Calculations on the (100) surface of LiVO3·H2O (P21/m) with r2SCAN+rVV10 yield an ionization potential of 6.81 eV.

Calculations on a (0001) slab of hexagonal aluminum monoselenide (P-62c) with r2SCAN+rVV10 yield an ionization potential of 5.85 eV.

Calculations on a (001) slab of tetragonal copper germanate (P4₂/nmc) with r2SCAN+U+rVV10 yield an ionization potential of 7.56 eV.

Calculations on a (101) slab of tetragonal Ba₂SrFe₂TiO₈ (P4/mmm) with r2SCAN+U yield an ionization potential of 4.46 eV.

With DFT-r2SCAN, we obtain for a (100) slab of monoclinic Ba₂Ca(O₂)₃ (C2/c) an ionization potential of 4.19 eV.

Calculations on a (100) slab of monoclinic FeGe₁₆Si₆O₄₄(PO₄) (C2) with DFT-r2SCAN yield an ionization potential of 6.45 eV.

Calculations on a (201) slab of monoclinic HgScO₂ (C2/m) with DFT-r2SCAN yield an ionization potential of 6.29 eV.

Calculations on a (121) slab of tetragonal Sr₄ThO₂(O₂)₄ (I4/m) with DFT-r2SCAN yield an ionization potential of 4.19 eV.